zinc-blende GaAs, H-vacancy pair (H_i–V_Ga), charge -2, atom: As with 1 H at 1.51 Å and 3 Ga at 2.45 Å, 1.5 Å from the defect; HSE06 ΔSCF on r2SCAN geometries (remark: such values missed their lab check; one k-point can split like atoms by about 0.3 eV); ΔBE(As 3d) vs. defect-free bulk -0.10 eV
SiO2 on relaxed Si0.75Ge0.25(001), O atom (bonded to 2 Si at 1.60 Å with an angle of 144°; 6.0 Å into the amorphous SiO2 from the interface) in a stack; HSE06 hybrid DFT (remark: one small model of the interface; the alloy is an ordered stand-in); IAO atomic charge of oxygen in the electronic ground state -0.93 e
the reaction CH3CH2CH2C* → CH3CH2CHC* + H* on Si-terminated tetragonal WSi2(112); optB88-vdW//rev-vdW-DF2 (remark: the same calculation in rev-vdW-DF2 missed its lab check); activation barrier relative to the adsorbed reactant 1.12 eV
bare GaN(0001)-2×2 surface with Ga adatoms, reaction GaCH3(g) → GaCH3* (adsorption of a growth species), A = 1.05 nm² per surface cell; RPBE//r2SCAN+rVV10 (remark: not checked against measurements); E_ads (negative for exothermic adsorption) -1.88 eV
amorphous SiO2 film surface with an areal OH density of 4.1/nm², reaction O-H* + SiMe2(nOct)(NMe2) → O-SiMe2(nOct)* + HNMe2 (SiMe2(nOct)(NMe2) = (dimethylamino)dimethyl(octyl)silane), surface cell area 2.90 nm², p = 10 Pa; transition-state theory on r2SCAN+rVV10 (remark: this method missed its lab check on sticking probabilities; a lower path may exist; crowded by its periodic images; no saddle was found; one patch of a glass that a learned potential made; the slab has a lower form); log10 of the site-normalized net reaction rate in s⁻¹ at 150 °C, with competing channels neglected 1.9; log10 of the site-normalized net reaction rate in s⁻¹ at 250 °C, with competing channels neglected 0.9; log10 of the site-normalized net reaction rate in s⁻¹ at 350 °C, with competing channels neglected 0.2; log10 of the site-normalized net reaction rate in s⁻¹ at 450 °C, with competing channels neglected -0.3
CoAl [Pm-3m, No. 221], tensile axis ∥ [111], all other σij = 0; r2SCAN meta-GGA (remark: run without spin, though a magnetic state lies lower at the highest stress); true tensile stress at 1% strain 3.71 GPa; true tensile stress at 2.5% strain 8.68 GPa; true tensile stress at 5% strain 15.6 GPa; true tensile stress at 7.5% strain 21.0 GPa; true tensile stress at 10% strain 25.1 GPa; true tensile stress at 12.5% strain 28.1 GPa
free-standing (001) slab of polar orthorhombic (Pca21) ZrO2 with 6 cation layers, polar axis [001], (1×2) slab, 2 OH⁻/H⁺ adsorbed on the positive/negative faces and 1 Zr-site Si per 53 Å² cell, dopants in the first cation layer of the negatively polarized face; PBEsol on r2SCAN+rVV10 geometries (remark: not checked against measurements); solution energy with α-cristobalite consumed and monoclinic ZrO2 released -0.771 eV per Si
bare β-Si3N4(0001), W atom (in F4W; bonded to 4 F, and to N of the surface) of reacted WF6 (split into F4W (on N and Si) and 2 × F (on Si)), coverage 0.67 per nm²; r2SCAN on r2SCAN+rVV10 geometries (remark: the surface is metastable, as it has a lower form; other products may be lower; less sure, as electrons probably drifted into a level that the hole pulls down); Bader charge on W in the core-hole state, including the charge of the hole 2.69 e; Bader electrons gained by the adsorbate upon core-hole creation (overestimates the charge transfer) 0.99
amorphous In-Ga-Zn-O (In:Ga:Zn = 2:1:2), O atom (neighbours Ga at 1.83 Å (which has 5 O), Zn at 1.88 Å (4 O), In at 2.12 Å (6 O); 2.44 Å from the defect) at interstitial H (charge 0; as H on metal; nearest metals Zn at 1.7 Å, Zn at 2.0 Å, In at 3.1 Å, Ga at 3.1 Å and Zn at 3.3 Å); HSE06 on r2SCAN geometries (remark: a learned potential made the glass; the structure isn't a minimum in HSE06; this form is never the stable one in HSE06); one-third of the trace of the ¹⁷O hyperfine tensor -38.0 MHz; ¹⁷O HFC tensor principal value of least magnitude -9.0 MHz; principal ¹⁷O hyperfine coupling constant of intermediate magnitude -9.0 MHz; largest-magnitude ¹⁷O A-tensor principal component -96.0 MHz
gallium- and tungsten-doped TiO2 anatase (2 Ga and 1 W in place of titanium in 16 formula units), lowest-energy configuration found, relaxed to zero stress, space group P-4m2, parent anatase axes with a ≤ b; PBEsol on r2SCAN+rVV10 geometries (remark: not checked against measurements); mean Born effective charge Z*aa of Ti 6.39 e; mean Born charge of titanium in the b direction 6.39 e; mean cc component of the Born effective charge tensor of Ti 5.47 e; mean Born effective charge Z*aa of Ga 4.08 e; mean Born charge of gallium in the b direction 4.08 e; mean cc component of the Born effective charge tensor of Ga 3.87 e
the aqueous cleavage of the Si-N bond of Si(NH2)2(OH)-NHSiH3 (a cluster model of silicon nitride) by NH3, 3 further explicit waters, etchant at 1 mol/L, associative path; B3LYP-D4/C-PCM (remark: this method missed its lab check; ωB97M-V's Si-N barriers are far below those from measured etch rates); Gibbs energy change at 25 °C on going from the structure at the foot of the ωB97M-V barrier to the one at its top 95.1 kJ mol⁻¹
C at the Mo/TiN coincidence phase boundary, (110) plane of Mo against the N-terminated (111) plane of TiN, one impurity atom per 0.98 nm², near-coincidence match of 14:13 surface cells, in-plane rotation 0.8°, misfit accommodated by straining TiN 0.2% and -2.7%; RPBE (remark: the same calculation in r2SCAN missed its lab check; an idealized interface, with no sites tried inside the TiN; the fracture surfaces are metastable); Rice-Wang ΔW_sep per solute, solute retained on the cleaved TiN surface (< 0 embrittling) 0.35 eV